r2SCAN gives tetragonal BeCdGe2As4 (1 2 1) (No. 82) a surface energy γ of 0.67 J m-2. r2SCAN predicts that tetragonal AuInS2 (1 1 0) (No. 122) (remark: perhaps lowered by a distortion) has a surface energy γ of 0.16 J m-2. r2SCAN+rVV10 gives tetragonal AgIn2PSe2 (0 0 1) (No. 119) (remark: may be polar) a surface energy γ of 1.06 J m-2. r2SCAN predicts that tetragonal AgMg2GaTe4 (1 0 2) (No. 121) has a surface energy γ of 0.35 J m-2. r2SCAN+rVV10 predicts that monoclinic SbPO4 (0 0 1) (No. 11) has a surface energy γ of 0.29 J m-2. r2SCAN predicts that the (100) surface of Mg4Te3S (Pmm2) has a surface energy γ of 0.40 J m-2. r2SCAN predicts that monoclinic Er2O2Te (3 1 0) (No. 15) has a surface energy γ of 0.85 J m-2. r2SCAN predicts that the (110) surface of AgMgGaTe3 (Cc) has a surface energy γ of 0.36 J m-2. r2SCAN predicts that tetragonal La4Cu2O (1 1 4) (No. 139) has a surface energy γ of 0.88 J m-2. r2SCAN predicts that tetragonal Hf3GeO8 (1 0 0) (No. 121) has a surface energy γ of 1.68 J m-2. r2SCAN gives double perovskite LiLa2RuO6 (1 1 -3) a surface energy γ of 1.16 J m-2. r2SCAN+rVV10 gives tetragonal GdPdSi3 (1 0 1) (No. 107) a surface energy γ of 1.43 J m-2.